DFT results

Within DD-PBE0 on HSE06 geometries, an yttrium substitutional on hafnium neighboring a lanthanum substitutional on hafnium in ordered Hf0.5Zr0.5O2 (space group Pc) (polar orthorhombic phase, Hf and Zr in alternate (001) planes, charge -1, spin 1/2, about C1 symmetry, nucleus: O with 1 O at 2.13 Å, 1 Hf at 2.19 Å, 2 Zr at 2.19 to 2.28 Å and 1 Y at 2.38 Å, 2.13 Å from the atom with the most spin) (remark: this charge is never the stable one) is found to have a ¹⁷O Fermi contact term of -64.8 MHz, a ¹⁷O anisotropic HFCC A_aniso (A∥ = A_iso + 2A_aniso) of -61.8 MHz, a ¹⁷O NQCC of -6.16 MHz and a spin-up minus spin-down electron count in the atom's Voronoi cell of 0.379 electrons.

Within LAK on r²SCAN geometries, a Zn atom (bonded to 4 O; 2.99 Å from the defect) at an O vacancy (charge +2; the missing O was bonded to 2 Ga and 1 Zn; nearest metals Zn at 1.8 Å, Ga at 2.1 Å, Ga at 2.6 Å, Zn at 3.0 Å and Ga at 3.3 Å) in amorphous GaZnO_x (Ga/Zn = 2/1) (remark: such values missed their lab check; a learned potential made the glass; the sign means little, as η is near 1) is found to have a ⁶⁷Zn C_Q of 20.4 MHz.

Within LAK on r²SCAN geometries, an In atom (bonded to 5 O; 3.98 Å from the defect) at interstitial H (charge -1; as H on metal; nearest metals In at 1.9 Å, Ga at 1.9 Å, Zn at 2.6 Å, Ga at 2.8 Å and Zn at 3.1 Å) in amorphous In-Ga-Zn oxide (In:Ga:Zn = 1:4:1) (remark: such values missed their lab check, which had only other elements; a learned potential made the glass; usually not the lowest form at this charge; includes a lasting rearrangement of the glass) is found to have a ¹¹⁵In quadrupole coupling C_Q (eQV_zz/h) of 125 MHz.

Within PBEsol ΔSCF on r²SCAN+rVV10 geometries, a surface Hf atom (bonded to 4 F and 4 O; 2.2 Å below the adsorbate-free surface's top heavy atom) beside intact adsorbed trisilylamine on fluorinated monoclinic HfO2(-111), with 18.3 F per nm² (coverage 0.76 per nm²) (remark: its lab check passed, but had no case like this; the surface is metastable, as it has a lower form; a bond of the surface opens; less sure for a transition metal in a compound) is found to have a Hf 4f7/2 CLS relative to the substrate component of 0.93 eV.

Interstitial fluorine neighboring a vanadium substitutional on silicon in 4H-CSi (4H polytype, charge -1, spin 1/2, on the hexagonal site of Si, about Cs symmetry, nucleus: Si with 4 C at 1.85 to 1.90 Å, 3.1 Å from the atom with the most spin, mean of 2 alike) was studied in r²SCAN on HSE06 geometries, where its spin-up minus spin-down electron count in the atom's Voronoi cell equals 0.010 electrons.

Within HISS, vanadium (V, which isn't a vacancy) on Zr's site in monoclinic ZrO2 (space group P21/c) (net spin 1 μB at charge +2 and 0 μB at charge +1) (remark: the same atoms are lower as another defect; the host also self-traps holes; such barriers missed their lab check, and real ones can be far lower) is found to have a classical barrier for hole capture at charge state +1 (configuration-coordinate diagram) of 0.04 eV and a Marcus hole-capture barrier, q = +1 of 0.04 eV.

Within HSE06 on r²SCAN geometries, a Ga atom (bonded to 4 O; 3.51 Å from the defect) at an O vacancy holding two H (charge +2; as one H on metal and a hydroxyl; the missing O was bonded to 2 Ga and 1 Zn; nearest metals Ga at 1.9 Å, Ga at 1.9 Å, Ga at 3.5 Å, Zn at 3.8 Å and Ga at 3.8 Å) in amorphous Ga-Zn oxide (Ga:Zn = 1:1) (remark: such values missed their lab check; a learned potential made the glass; includes a lasting rearrangement of the glass) is found to have a quadrupole interaction constant C_Q of the ⁷¹Ga nucleus of -18.5 MHz.

Within HSE06-D3(BJ)//r²SCAN+rVV10, the reaction PH2* → PH* + H* (decomposition of an adsorbed fragment; the group's H moves to a surface Ge atom that is two bonds from its site, and its P atom bonds to a surface Ge atom that is two bonds from its site) at the two atoms of one dimer (Ge-PH2 and Ge-H) on otherwise clean Ge(001)-2×1 with its in-plane lattice constant strained by +1.5% (periodic surface cell, 2.64 nm²) (remark: r2SCAN+rVV10 missed its lab check on barriers; a state with two lone dangling bonds may have a lower, spin-polarized form; a structure isn't fully relaxed; its electronic state is in doubt; the path was followed in a higher electronic state) is found to have an E_act of 1.63 eV and an activation energy for the back reaction of 1.06 eV.

Within LAK on r²SCAN geometries, an O atom (bonded to 2 In and 2 Ga; 2.68 Å from the defect) at an O vacancy holding two H (charge 0; as two H on metals; the missing O was bonded to 3 Ga; nearest metals Ga at 2.0 Å, Ga at 2.1 Å, Ga at 2.5 Å, Ga at 3.4 Å and In at 3.5 Å) in amorphous InGaO_x (In/Ga = 1/5) (remark: such values missed their lab check; a learned potential made the glass) is found to have a nuclear quadrupole coupling constant C_Q of ¹⁷O of 2.44 MHz.

Within r²SCAN+rVV10, the reaction H2S(g) → S(surface) + H2(g) on Si(100) slab with S surface coverage of 1.7 atoms per square nanometre, built from the bare p(2×2) surface with buckled dimers (1.18 nm^2 surface supercell) (remark: this method missed its lab check on metals) is found to have a ΔEr averaged over coverage from 0 to this value of -1.73 eV.

solid Zr(C15H28N3)2(NMe2)2 (C15H28N3 has SMILES CN(C)C(=NC1CCCCC1)[N-]C1CCCCC1) (P21/c phase, molecular solid, 4 formula units in each primitive cell) was studied in rev-vdW-DF2, where its calculated density equals 1.239 g/cc and its cell edge length parallel to the unique axis equals 34.454 Å.

Within PBEsol ΔSCF on r²SCAN+rVV10 geometries, a surface Ni atom (bonded to 4 Si, and to I and Hf of the adsorbate; 0.3 Å above the adsorbate-free surface's top heavy atom) beside intact adsorbed HfI4 on clean NiSi(010) slab (Miller indices referred to the Pnma cell with b shortest) (at a coverage of 0.89/nm²) (remark: its lab check passed, but had no case like this; the thin slab distorts; the surface is metastable, as it has a lower form; partly dissociated, with a bond stretched by over 18%; its calibration, in a metal, may not carry over; at best metastable, as a reacted form is lower) is found to have an EB(Ni 2p3/2) (EF = 0, calibrated to one experimental line) of 853.06 eV.

Within TASK on r²SCAN geometries, BP:S (F-43m, N_S = 6.7×10²⁰ cm⁻³, 1.56% of P sites) (neutral dopants on a regular lattice, r2SCAN cell of the dopant-free crystal, SOC off) (remark: not checked against measurements) is found to have a Fermi energy measured from the bottom of the conduction band for rigid filling of the undoped host bands with as many electrons of 0.199 eV and a N(EF) of the undoped host with rigid bands filled to the same electron concentration of 4.9e+21 per eV per cm³.

Ir(Me-amd)(CO)2 adsorbed on Ir(111) precovered with 7.4 Si per nm² (1.61 nm² cell, Me-amd: N,N'-dimethylacetamidinate) was studied in rev-vdW-DF2 (remark: this method missed its lab check on clean surfaces; the surface itself rearranges; it binds differently on the clean surface), where its coverage-induced change in adsorption energy from the clean surface (positive if weaker) equals 0.37 eV.

Within ωB97M-V//r²SCAN+rVV10, the etch step (*NH)3SiF + HF(g) + NH3(g) → (*NH)2SiF2 + *NH2 + NH3(g) (HF breaking the Si-N back bond, with NH3 as the proton's relay; NH in place of three of the site's O neighbours) on hydroxylated (101) surface of α-cristobalite SiO2 with 4.9 single silanol groups nm⁻² (1.63 nm^2 surface supercell) (remark: r2SCAN+rVV10 missed its lab check on barriers; a higher saddle may lie on the way; the saddle covers only a later part of the step; the saddle covers only part of the step) is found to have an Ea from the adsorbed state of 0.87 eV, an energy of the transition state relative to the isolated reactants of -0.51 eV, an energy barrier of the back reaction from the adsorbed products of 0.56 eV and a max_(i<j) (Ej − Ei) along the reaction path, including desorption of 0.87 eV.

Within r2SCAN, an O atom (bonded to 2 In and 1 Ga; to 3 In and 1 Ga without the defect; 2.89 Å from the defect) at interstitial H (charge +1; as a hydroxyl; nearest metals Ga at 2.4 Å, In at 2.5 Å, In at 2.8 Å, In at 2.9 Å and In at 3.0 Å) in amorphous In-Ga-Zn-O (In:Ga:Zn = 3:2:1) (remark: such values missed their lab check; a learned potential made the glass) is found to have a nuclear quadrupole coupling constant C_Q of ¹⁷O of 4.54 MHz and an electric field gradient asymmetry parameter of 0.57.

Within PW6B95-D3(BJ)//ωB97X-D3(BJ), the reactant complex of the gas-phase reaction Ru(C2H5)Cp(CO) + Si(NH2)(OSiH3)3 → RuH(NHSi(OSiH3)3)(C2H5)Cp(CO) (singlet; second reactant: a molecular model of an amino group on oxide; surface modeled: silicon oxynitride) (remark: not checked against measurements) is found to have a relative enthalpy ΔH at 298 K (isolated reactants taken as zero) of -53.7 kJ/mol.

Within PBEsol on r²SCAN geometries, Na on Si's site in NiSi2 (space group Fm-3m) (remark: not checked against measurements) is found to have a solution energy of Na relative to bulk Na and bulk Si of 1.34 eV.

An iron substitutional on yttrium in cubic O3Y2 (space group Ia-3) (charge-state-specific ground-state geometry) was studied in r2SCAN (remark: the supercell may bias an open shell's anisotropy; not checked against measurements), where its lower bound over defect orientations of the formation energy change per unit tensile biaxial strain in the (001) plane, charge -1, Fermi level at VBM equals 40 meV/%, its largest (most positive) strain derivative of the formation energy among defect orientations, (001) biaxial tension, charge state -1, Fermi level at the valence band maximum equals 61 meV/%, its dE_f/dε for uniaxial stress ∥ [110] (ε > 0 in tension, q = -1, EF = E_VBM, min. over orientations) equals 3 meV/% and its formation energy change per unit tensile strain under [110] uniaxial stress, highest value over orientations, q = -1, EF at the valence band maximum equals 34 meV/%.

Within r²SCAN+rVV10//rev-vdW-DF2, the reaction Co(EtCp)2* → Co(EtCp)* + (EtCp)* on Si-terminated CoSi2(111) precovered with 6.1 Co per nm² (cell cross-section 1.49 nm^2) (remark: the same calculation in rev-vdW-DF2 missed its lab check on clean surfaces' barriers; the path may rise further; only an estimate, as no saddle converged) is found to have a saddle-point energy with respect to the gaseous reactant of -0.80 eV.

the reactant complex of the gas-phase insertion TaH3Cp2 + GeH2 → TaH2(GeH3)Cp2 (singlet) was studied in PW6B95-D3(BJ)//ωB97X-D3(BJ) (remark: not checked against measurements), where its relative enthalpy ΔH at 298 K (isolated reactants taken as zero) equals -100.4 kJ/mol.

Within r²SCAN+rVV10, a regular Si-Si bond near the interface of SiO2 on relaxed Si0.5Ge0.5(001) (0.7 Å into the Si0.5Ge0.5 from interface 2, total charge 0, reaction: Si-Si + HF → Si-F + H-Si) (remark: one path at one site in one model; not checked against measurements) is found to have a ΔEIS vs. neutral site + HF(g) of -0.18 eV, an ETS − E(site⁰) − E(HF, gas) of 1.32 eV and an energy of the final state with respect to the neutral site plus free HF of -0.39 eV.

The reaction O-H* + Sb(NMe2)3 → O-Sb(NMe2)2* + HNMe2 (first ligand exchange) on (0001)-oriented α-Al2O3 with a hydroxylated surface, 15.3 bridge-bonded OH per nm² (periodic surface cell, 1.37 nm²) was studied in r²SCAN+rVV10, where its d(H–N) at the TS (bond formed) equals 1.13 Å, its d(Sb–O) at the TS (bond formed) equals 2.86 Å, its TS bond length of the O–H bond that is cleaved equals 1.45 Å, its TS bond length of the Sb–N bond that is cleaved equals 2.19 Å and its lower bound on the magnitude of the imaginary frequency at the transition state equals 134 cm-1.

An O atom (bonded to 2 In, 1 Ga and 1 Zn; to 1 In, 1 Ga and 1 Zn without the defect; 3.44 Å from the defect) at an O vacancy with one H 2.1 Å away (charge -1; as H on metal; the missing O was bonded to 3 In; the metals nearest to the vacant site are In at 1.8 Å, In at 2.1 Å, In at 2.5 Å, In at 3.7 Å and In at 3.7 Å) in amorphous In-Ga-Zn oxide (In:Ga:Zn = 3:1:2) was studied in HSE06 on r²SCAN geometries (remark: such values missed their lab check; a learned potential made the glass; the structure isn't a minimum in HSE06; it may ionize in a larger cell; metals trap two of the electrons, and in HSE06 such forms are almost never as stable as charge +1), where its nuclear quadrupole coupling constant C_Q of ¹⁷O equals -2.97 MHz.

Within r2SCAN, an O atom (bonded to 2 In and 2 Ga; 3.08 Å from the defect) at interstitial H (charge -1; as a hydroxyl; nearest metals Ga at 2.3 Å, Ga at 2.6 Å, In at 2.6 Å, In at 2.9 Å and Ga at 3.1 Å) in amorphous InGaO_x (In/Ga = 1/1) (remark: such values missed their lab check; a learned potential made the glass; metals trap two of the electrons, and in HSE06 such forms are almost never as stable as charge +1; includes a lasting rearrangement of the glass) is found to have a nuclear quadrupole coupling constant C_Q of ¹⁷O of -3.85 MHz and an electric field gradient asymmetry parameter of 0.58.

Within HISS, a near-interface P vacancy, Al2O3 on In-terminated (001) InP (7.9 Å into the InP from interface 2, the lower cation-terminated (001) face of InP against Al2O3, at a site bonded to 4 In, Fermi level at the VBM of InP, against black P) (remark: one site in one model; not checked against measurements) is found to have a formation energy, charge state +3 of 1.07 eV, a formation energy, charge state +2 of 1.72 eV, a formation energy, charge state +1 of 2.11 eV, a formation energy, charge state 0 of 3.49 eV and a formation energy, charge state -1 of 4.69 eV.

Within r²SCAN with HSE06 band edges, a cadmium substitutional on strontium in cubic O3SrTi (space group Pm-3m) (μi = μi(pure element) for every species) (remark: not checked against measurements) is found to have a defect formation enthalpy with the Fermi energy at midgap of 5.24 eV and a favored charge state for the Fermi level at the gap center of 0.00 e.

wurtzite GaN alloyed with Mg and Si at 16.7% and 16.7% of the cation sites, respectively ((0001) epitaxial film, 0% biaxial strain, alloy modeled by one Ga32Mg8Si8N48 SQS, polarization reversal of 48 formula units along the lowest path found without constraints) was studied in HSE06 on r²SCAN+rVV10 geometries (remark: not checked against measurements), where its polarisation switching barrier equals 93.8 meV per formula unit.

Within r²SCAN molecular dynamics, the Sb primary knock-on atom (PKA) in cubic AlSb (space group F-43m) (E_PKA = 13.1 eV, single run, coordination 4 Al, 144-atom box, 0 K, recoil angle ≈3° to [100] and 52° to a PKA-to-neighbor bond vector, impact parameter b = 2.0 Å for Al 4.7 Å ahead) is found to have a PKA displacement magnitude Δr(t = 76.56 fs) of 2.68 Å, a PKA displacement magnitude Δr(t = 114.23 fs) of 3.48 Å, a PKA displacement magnitude Δr(t = 172.66 fs) of 3.98 Å, a PKA displacement magnitude Δr(t = 255.45 fs) of 4.27 Å, a PKA displacement magnitude Δr(t = 382.06 fs) of 4.62 Å and a PKA displacement magnitude Δr(t = 576.85 fs) of 4.90 Å.

Within r2SCAN, a phosphorus substitutional on silicon neighboring a phosphorus substitutional on silicon in sinoite (N2OSi2) (charge state -2) (remark: such values missed their lab check) is found to have a N 1s binding energy shift relative to defect-free bulk in the initial-state approximation (single atom 3.7 Å from the defect centre) of -1.60 eV, a N 1s binding energy shift relative to defect-free bulk in the initial-state approximation (single atom 4.1 Å from the defect centre) of -0.38 eV, a N 1s binding energy shift relative to defect-free bulk in the initial-state approximation (single atom 4.5 Å from the defect centre) of -1.22 eV and a Si 2p binding energy shift relative to defect-free bulk in the initial-state approximation (single atom 4.7 Å from the defect centre) of -1.09 eV.

Within r²SCAN+rVV10, one H2O molecule in amorphous GeO2 network (most stable site in a single supercell, center 2.5 Å from the nearest unperturbed host atom, shortest guest–host distance d(H–O) = 2.04 Å, static) (remark: a learned potential made the glass) is found to have a harmonic wavenumber ν̃ of the highest-frequency guest mode in a rigid glass matrix of 3540 cm-1, an ω_harm of the guest (2nd highest mode, fixed host) of 3460 cm-1, a 3rd largest harmonic wavenumber of the guest species with the host immobilized of 1590 cm-1, an ω_harm of the guest (4th highest mode, fixed host) of 820 cm-1, an ω_harm of the guest (5th highest mode, fixed host) of 640 cm-1 and an ω_harm of the guest (6th highest mode, fixed host) of 440 cm-1.

An O atom (bonded to 2 In, 1 Ga and 1 Zn; 3.32 Å from the defect) at an O vacancy holding two H (charge +2; as one H on metal and a hydroxyl; the missing O was bonded to 2 In and 1 Ga; nearest metals Ga at 1.8 Å, In at 2.3 Å, In at 2.4 Å, Zn at 3.4 Å and Zn at 3.7 Å) in amorphous In-Ga-Zn-O (In:Ga:Zn = 5:1:6) was studied in LAK on r²SCAN geometries (remark: such values missed their lab check; a learned potential made the glass; the sign means little, as η is near 1), where its nuclear quadrupole coupling constant C_Q of ¹⁷O equals -2.71 MHz.